| Crystal | Space group | Method | Formation enthalpy [eV per atom] |
|---|---|---|---|
| PbZrF₆ | Fm3̄m, No. 225 | r²SCAN | -3.5 |